Crystal  Symmetry  Case  Functional  Remark  Result
cubic perovskite strontium cobaltite  -  spin-paired calculation  GGA-PBE  doubtful  density of states N(E) averaged over approximately EF ± 0.4 eV 1.278 states/eV per atom
Ge1 Li2 S4 Sr1  I-42m  (001) biaxial strain, ε = -0.8%  PBE+D3  -  average electron effective mass 0.44 mₑ
Co1 Fe1 Ni1  Imm2  -  GGA-PBEsol  -  lattice constant a 2.442 Å; unit cell dimension b 3.514 Å; unit-cell parameter c 7.451 Å; mass density 9.010 g/cm3; average nearest-neighbor distance ⟨dNN⟩ 2.442 Å; minimum first-shell coordination distance d_min of Co 2.442 Å
SrHfP2  R-3m  at 2 GPa  DFT-LDA  -  density of states N(E) averaged over approximately EF ± 0.2 eV 0.160 states/eV per atom; mean Fermi velocity ⟨vF⟩ 6.327 10⁵ m/s